Task: estimate the BEEF-vdW on rev-vdW-DF2 geometries result for an ordered monolayer of the silanetriol C6H8O3Si (O-H* + R-Si(OH)3 → O-Si(OH)2R* + H2O, R = phenyl) on α-quartz SiO2(10-10) with 7.6 vicinal silanols per nm² (3.82 molecules per nm², 2 per cell) (remark: this kind of calculation missed its lab check; such changes were mostly too negative; the silanes aren't cross-linked).
Answer: work function change upon coating (vacuum level shift, no band bending) -0.70 eV

Task: estimate the HSE result for interstitial C near the interface of SiO2 on 4H-SiC(11-20) (1.3 Å into the amorphous SiO2 from interface 2, bonded to 1 C + 1 H + 1 O + 1 Si at charge +2, bonded to 1 O + 2 Si at charge -2) (remark: one site in one model; shallow levels aren't counted; the defect moves or rebonds away from this site).
Answer: favoured charge state with the Fermi energy at the 4H-SiC VBM 2 e and stable charge state at the CBM of 4H-SiC 0.00 e

Q: What does rev-vdW-DF2 give for the band of the O-H stretch of OH bonded to Si (one mode per cell) at the reacting site after the step O-H* + O-MoO2Cl* → (O)2MoO2* + HCl (earlier: MoO2Cl2 binds at O-H and loses Cl as HCl) on 2×1-reconstructed (100) face of silicon with each row consisting of identically oriented OH–Si–Si–H dimers (1.2 nm² surface cell) (remark: not checked against measurements; the product may have lower forms)?
A: The IR intensity per cell from the dynamic dipole normal to the surface is 22 km/mol.

Q: What does r2SCAN+rVV10 give for the reaction ZnEt2 → ZnEt* + Et* (dissociative adsorption) on adsorbate-free Cu(110) (1.08 nm² supercell) (remark: not checked against measurements)?
A: The E<sub>ads</sub> before reaction (negative = bound) is -2.02 eV, the energy change on going from the separated reactants to the product is -2.14 eV and the reaction energy ΔE, separated reactants → product, at the most favorable site found is -2.23 eV.

Q: What does RPBE//rev-vdW-DF2 give for HI on Cp-precovered Ir(111) (1.9 Cp/nm²) (supercell area of 1.61 nm²) (remark: the same calculation in rev-vdW-DF2 missed its lab check on clean surfaces; the layer rearranges into a lower form than its reference)?
A: The adsorption energy (negative values indicate binding) is 0.07 eV.

Q: What does harmonic transition-state theory on rev-vdW-DF2 give for CH<sub>3</sub>CH(CH<sub>2</sub>)NH<sub>2</sub>_ads → CH<sub>2</sub>CH(CH<sub>2</sub>)NH<sub>2</sub>_ads + H_ads on aluminum-terminated NiAl(100) (remark: this method missed its lab check on barriers)?
A: The log10(k<sub>f</sub>/s⁻¹) at 200 °C is -0.8, the log10(k<sub>f</sub>/s⁻¹) at 300 °C is 1.5, the log10(k<sub>f</sub>/s⁻¹) at 400 °C is 3.1 and the 300 °C reverse rate constant per site at unit coverages, log10(k/s⁻¹) is -2.4.

Q: What does HSE give for the tungsten-oxygen pair (W<sub>Hf</sub>–O<sub>i</sub>) in HZO (HfZrO<sub>4</sub>) (Pc) (polar orthorhombic phase, Hf and Zr in alternate (001) planes, charge -2, spin 1, about C1 symmetry, nucleus: Hf with 7 O at 2.04 to 2.25 Å, 3.59 Å from the atom with the most spin)?
A: The net spin within the atom's Voronoi cell is 0.003 electrons and the d-projected spin magnetization within the atom's PAW sphere is 0.002 electrons.

Task: estimate the HSE06 on r2SCAN+rVV10 geometries result for an α-PbO<sub>2</sub>-type TiO<sub>2</sub> supercell of 12 formula units with 2 Ti replaced by Mg and another 4 by Sb (lowest-energy configuration found, zero stress, space group P1) (remark: not checked against measurements; the α-PbO2-type cell's phonons weren't tested).
Answer: theoretical band gap E<sub>g</sub> 4.13 eV

Q: What does RPBE on rescaled r2SCAN geometries give for Ni<sub>2</sub>Al<sub>3</sub> (P-3m1) (remark: not checked against measurements)?
A: The bulk Sharvin conductance per unit area in the [2-1-10] direction at 300 K is 0.576 ×10¹⁵ S/m².

Task: estimate the ωB97M-V//r2SCAN+rVV10 result for the reaction Sr* + F* + SiBr4(g) → SrBr* + SiFBr3(g) at a top Sr atom (originally bonded to 7 F) on (111) SrF<sub>2</sub> (1.29 nm² supercell) (remark: not checked against measurements).
Answer: energy change on ligand uptake -0.87 eV

Task: estimate the r2SCAN on HSE06 geometries result for rhenium incorporated on the silicon sublattice (ReSi) in beta-silicon nitride (P6<sub>3</sub>/m) (charge 0, spin 1/2, about Cs symmetry, nucleus: Si with 4 N at 1.69 to 1.74 Å, 3.03 Å from the atom with the most spin, mean of 2 alike) (remark: the isotropic part lacks core polarization).
Answer: Si-29 contact hyperfine constant 4.93 MHz and ²⁹Si anisotropic hyperfine parameter b (with A∥ = a + 2b) -0.70 MHz

Task: estimate the PW6B95-D3(BJ)//ωB97X-D3(BJ) result for the homogeneous gas reaction in which HfH<sub>3</sub>I and BH<sub>3</sub> swap ligands to yield HfH<sub>4</sub> and BH<sub>2</sub>I (remark: not checked against measurements).
Answer: enthalpy of reaction at 298 K 129.4 kJ/mol

Task: estimate the HSE result for the oxygen-silicon pair (OAs–SiGa) in zinc blende gallium(III) arsenide (F-43m) (charge +1, spin 1/2, about C1 symmetry, nucleus: Ga with 3 As at 2.45 to 2.48 Å, with the most spin) (remark: this charge is never the stable one).
Answer: net spin within the atom's Voronoi cell 0.403 electrons, atomic s spin population ρ<sub>s</sub> (PAW sphere) 0.110 electrons, p-projected spin magnetization within the atom's PAW sphere 0.188 electrons and d-projected spin magnetization within the atom's PAW sphere -0.001 electrons

Q: What does HSE06 ΔSCF on r2SCAN+rVV10 geometries give for a surface Si atom (bonded to 3 C, and to Cl of the adsorbate; 0.1 Å below the adsorbate-free surface's top heavy atom) beside intact adsorbed SiMe3Cl on bare 4H-SiC(11-20) (at a coverage of 0.93/nm²) (remark: its lab check passed, but had no case like this; at best metastable, as a reacted form is lower)?
A: The Si 2p3/2 BE (vs. E<sub>vac</sub> of the adsorbate-free surface, one-point calibration to experiment) is 105.97 eV and the Si 2p3/2 core-level shift with respect to the substrate line is 0.41 eV.

Q: What does LAK on r2SCAN geometries give for a Zn atom (bonded to 4 O; 2.36 Å from the defect) at an O vacancy holding two H (charge 0; as two H on metals; the missing O was bonded to 4 Zn; nearest metals Zn at 2.0 Å, Zn at 2.1 Å, Zn at 2.4 Å, Zn at 2.8 Å and Zn at 2.9 Å) in amorphous Ga-Zn oxide (Ga:Zn = 1:5) (remark: such values missed their lab check; a learned potential made the glass; includes a lasting rearrangement of the glass)?
A: The ⁶⁷Zn NMR quadrupolar coupling parameter C_Q is 38.5 MHz.

Q: What does rev-vdW-DF2 give for the band of the skeletal bend at N bonded to two C, Ge and Hf (mixed with the Ge-N stretch of N bonded to two C, Ge and Hf; skeletal bend at Hf bonded to two Ge and three N; one mode per cell) at the reacting site after the step Hf(NMe2)4 → Hf(NMe2)3* + NMe2* on clean p(2×2)-reconstructed Ge(100) surface with asymmetric dimers (1.3 nm² surface cell) (remark: not checked against measurements; the product may have lower forms)?
A: The IR intensity per cell from the dynamic dipole normal to the surface is 2.9 km/mol.

Q: What does r²SCAN give for the silicon-silicon pair (SiHf–SiHf) in hafnia (HfO<sub>2</sub>) (Pca2<sub>1</sub>) (charge -2, C1 symmetry, local vibrational mode: the 3rd highest of 7) (remark: its lab check passed, but had no case like this)?
A: The harmonic frequency shift Δω of the defect with a ³⁰Si–³⁰Si pair relative to ²⁸Si–²⁸Si is -6.5 cm⁻¹.

Task: estimate the r2SCAN+rVV10 result for a shorted capacitor of wurtzite AlN (0001) on Pt(111) and under Ti-ended TiN(111) (8 cation planes thick, fcc Pt and rock-salt TiN strained to fit the film, abrupt single-domain model, polarized away from the top interface, at the interface that the polarization points away from) (remark: not checked against measurements).
Answer: interface distance d from the film's terminal cations to the electrode's first atomic layer 2.62 angstrom, buckling of the first electrode layer 0.00 angstrom, areal charge density σ of the nearer electrode half from Bader analysis 5.47 e/nm², mean Bader charge q<sub>Bader</sub> of the film's outermost N -2.26 e and maximum vertical offset Δz of the film's N from its outermost cations (positive toward the electrode) 0.59 angstrom

Task: estimate the B3LYP-D4/C-PCM result for the first transition state in the aqueous cleavage of the Si-Si bond of SiH(NH2)2-SiH3 (a cluster model of silicon-rich nitride) by HF (3 further explicit waters, etchant at 1 mol/L, associative path; at this point: Si-F forms).
Answer: Si–Si distance to the leaving group 2.333 angstrom, magnitude of the imaginary vibrational frequency 73 cm⁻¹, interatomic distance r(Si-F) for the developing bond 2.448 angstrom and angle between the forming bond and the leaving-group bond 72 deg

Q: What does r²SCAN give for an O atom (bonded to 2 In and 2 Zn; to 2 In and 1 Zn without the defect; 3.24 Å from the defect) at interstitial H (charge -1; as a hydroxyl; nearest metals Zn at 2.5 Å, Zn at 2.7 Å, In at 2.8 Å, Zn at 2.8 Å and In at 3.1 Å) in amorphous In-Zn mixed oxide with a molar In-to-Zn ratio of 1:2 (remark: such values missed their lab check; a learned potential made the glass; it may ionize in a larger cell; metals trap two of the electrons, and in HSE06 such forms are almost never as stable as charge +1; includes a lasting rearrangement of the glass)?
A: The oxygen-17 quadrupolar coupling C_Q is -2.63 MHz and the asymmetry parameter of the nuclear quadrupole interaction is 0.78.

Task: estimate the r2SCAN ΔSCF on r2SCAN+rVV10 geometries result for a Cl atom (in Cl2Ti; bonded to Ti, and to Ti of the surface; one of 2 alike) of the adsorbed product of the step TiCl3* → TiCl2* + Cl* (earlier: TiCl4 dissociates at its bond to Cl) on bare (100) face of TiN (at a coverage of 0.86/nm²) (remark: its lab check passed, but had no case like this; the product may have lower forms).
Answer: binding energy of the Cl 2p3/2 photoemission line (zero at the Fermi level, calibrated using one measured line) 199.42 eV

Task: estimate the LAK on r2SCAN geometries result for an O atom (neighbours Ga at 1.81 Å (which has 4 O), Ga at 2.01 Å (6 O), In at 2.22 Å (3 O); 3.68 Å from the defect) at an O vacancy holding one H (charge -1; as H on metal; the missing O was bonded to 1 In and 2 Ga; nearest metals Ga at 1.6 Å, Ga at 2.0 Å, In at 2.2 Å, Ga at 3.3 Å and Ga at 3.3 Å) in amorphous In-Ga oxide (In:Ga = 1:5) (remark: such values missed their lab check; a learned potential made the glass; metals trap two of the electrons, and in HSE06 such forms are almost never as stable as charge +1; the sign means little, as η is near 1).
Answer: oxygen-17 quadrupolar coupling C_Q -4.76 MHz and asymmetry parameter of the nuclear quadrupole interaction 0.86

Q: What does PBEsol on HSE06 geometries give for the aluminum-zinc pair (AlGa–ZnGa) in alpha-gallium(III) nitride (charge 0, spin 1/2, about C1 symmetry, nucleus: Ga with 4 N at 1.95 Å, 5.04 Å from the atom with the most spin) (remark: the isotropic part lacks core polarization)?
A: The isotropic hyperfine parameter a(⁶⁹Ga) is -12.6 MHz and the anisotropic part (A∥ − a<sub>iso</sub>)/2 of the ⁶⁹Ga hyperfine interaction is 2.97 MHz.

Q: What does r2SCAN+rVV10 give for an O atom (bonded to H and C, and to Cu of the surface; donating an H bond to O) of intact adsorbed iPrOH on bare (111) face of Cu<sub>2</sub>O (at a coverage of 0.81/nm²) (remark: another termination may be more stable; the surface is metastable, as it has a lower form; includes a rearrangement of the slab)?
A: The d_O-H is 0.98 angstrom, the d_O-C is 1.46 angstrom, the r(O_ads–Cu_surf) is 1.91 angstrom, the H···O hydrogen-bond length (as donor) is 1.88 angstrom and the vertical position with respect to the top non-H surface atom prior to adsorption is 1.2 angstrom.

Q: What does r²SCAN give for brittle cleavage along a (001) sheet of Cr solutes occupying Mo lattice sites in molybdenum disilicide (MoSi<sub>2</sub>) (I4/mmm) (C11b structure, 2.44 Cr per nm² or 1 per 4 primitive cells of the plane, charge-neutral cell, cleaved between atomic planes 1.33 Å apart, Si-terminated on both sides)?
A: The rigid decohesion energy at an opening of 2.2 Å is 4.641 J/m² and the ideal work of separation (rigid, fully separated) is 4.995 J/m².

Q: What does PBEsol + Landauer transport give for the fcc Al Σ13 (510)[001] symmetric tilt GB with Si at the boundary (solute in place of Al, solute density per area 2.46 nm⁻²) (remark: the same calculation in r2SCAN missed its lab check on pure metals' clean boundaries; may not be converged)?
A: The added area-specific resistance vs. the undoped boundary is -0.019 fΩ m², the RA is 0.248 fΩ m², the 1 − T̄ (T̄ = mean electron transmission probability) is 27.6 % and the ballistic Landauer conductance per unit area is 1.109 ×10¹⁵ S/m².

Task: estimate the HSE result for the aluminum-aluminum pair (AlGe–AlGe) in tetragonal germania (most favourable atomic arrangement for each defect charge) (remark: the supercell may bias an open shell's anisotropy; not checked against measurements).
Answer: hydrostatic strain-induced shift in formation energy for charge state q = -1 at ΔV/V = -1.5%, with E<sub>F</sub> at the valence band maximum -2 meV, hydrostatic strain-induced shift in formation energy for charge state q = -1 at ΔV/V = +1.5%, with E<sub>F</sub> at the valence band maximum -2 meV, strain-induced shift in formation energy under -2% in-plane biaxial strain on (001), q = -1, E<sub>F</sub> = E<sub>VBM</sub> 17 meV, strain-induced shift in formation energy under +2% in-plane biaxial strain on (001), q = -1, E<sub>F</sub> = E<sub>VBM</sub> -2 meV, formation energy relative to the unstrained crystal at -1% strain under [100] uniaxial stress, charge -1, Fermi energy at the valence band edge 8 meV and formation energy relative to the unstrained crystal at +1% strain under [100] uniaxial stress, charge -1, Fermi energy at the valence band edge 5 meV

Task: estimate the PBEsol on HSE06 geometries result for the carbon-fluorine pair (CAl–FO) in alpha-aluminum oxide (R-3c) (charge +1, spin 1/2, about C1 symmetry, nucleus: F with 3 Al at 1.85 to 2.11 Å, part of the defect, 2.97 Å from the atom with the most spin) (remark: in a test radical the isotropic part was over 25% off the all-electron value).
Answer: Fermi contact hyperfine constant for ¹⁹F 19.1 MHz and axial component b of the fluorine-19 hyperfine interaction (A∥ = a<sub>iso</sub> + 2b) 2.27 MHz

Q: What does optB88-vdW//rev-vdW-DF2 give for the elementary step RhCl(PF3)2* → Rh(PF3)2* + Cl* on Cl-covered Rh(211) with 5.6 preadsorbed Cl atoms per nm² (lateral cell area: 1.78 nm²) (remark: the same calculation in rev-vdW-DF2 missed its lab check on clean surfaces' barriers; the saddle has no imaginary mode on a rigid slab)?
A: The E<sub>TS</sub> relative to the gas-phase reactant is -2.74 eV.

Task: estimate the r2SCAN with semicore states result for a Ga atom (bonded to 4 O at 1.84 to 1.89 Å) in amorphous In-Ga oxide (In:Ga = 2:1) (defect-free, quenched sample 3) (remark: such values missed their lab check; a learned potential made the glass).
Answer: ⁷¹Ga C_Q -11.1 MHz

Task: estimate the r2SCAN+rVV10 result for the reaction H2(g) + CH3* → H* + CH4(g) (exchange with a surface group; the molecule's H atom bonds to the surface group's C atom, and the rest of the molecule stays on the surface) at a surface In atom on otherwise clean InP(111)A-2×2 (a neighbouring P bears H, 1.80 nm² cell) (remark: not checked against measurements).
Answer: E<sub>ads</sub> before reaction (negative = bound) -0.06 eV, E<sub>rxn</sub> (separated products vs. separated reactants) -0.42 eV, reaction energy from separated reactants to adsorbed products, before desorption -0.60 eV and E<sub>des</sub> (product) 0.18 eV

Task: estimate the optB88-vdW//rev-vdW-DF2 result for MoOBr<sub>4</sub>_ads → MoBr<sub>4</sub>_ads + O_ads on silicon-terminated Mo<sub>5</sub>Si<sub>3</sub>(110) (remark: the same calculation in rev-vdW-DF2 missed its lab check; the barrier may be far too high, as the path may not begin at the reactant's lowest pose).
Answer: activation energy from the adsorbed reactant 0.74 eV and E<sub>TS</sub> relative to the gas-phase reactant -3.02 eV